First-principles data

- Nb2W2Mo (space group Fmm2), (010) surface, 6.8 Å film: HISS WF 4.86 eV
- Pt2Te (space group P6_3/mmc), I-on-Te substitution, 1 in 8: vdW-DF3-opt1 substitution energy E_sub 0.78 eV
- Be2GeSiAs3P (space group P1): r2SCAN density ρ 4.140 g/cm3, average nearest-neighbor distance 2.239 Å, cell parameter a 5.312 Å, unit-cell edge length b 5.319 Å, c-axis lattice parameter 6.504 Å, average distance between P and its 4 nearest neighbours 2.244 Å
- Ti6CuRhPt4 (space group I4/mmm): PBEsol DOS within ~0.4 eV of E_F 1.015 states/eV per atom, Hill shear modulus 77.67 GPa, Young's modulus (Voigt–Reuss–Hill average) 206.6 GPa, Γ-point frequency of the computational cell's topmost phonon branch 309.1 cm⁻¹, Ti3RhPt2–Ti3CuPt2 mixing energy (P4/mmm endmembers as reference) -8.458 meV per atom, Voigt-Reuss-Hill Poisson ratio ν_VRH 0.330
- Ti5RhCo4 (space group P4/mmm): PBEsol (remark: without LO-TO splitting) top zone-centre optical mode 296 cm⁻¹
- (1 0 0)-oriented Pt2CuGa surface (space group I4/mmm), 6.0 Å film: r2SCAN DOS within ~0.2 eV of E_F 0.366 states/eV per atom
- Sr3VN3 (space group Cmcm), neutral Sr vacancy (site 2 of 2), 28-atom cell, from the pure elements: r2SCAN+rVV10 formation energy E_f 3.68 eV
- Ti4Ir3 (space group P6_3/m): r2SCAN cell parameter a 7.519 Å, c-axis lattice parameter 4.433 Å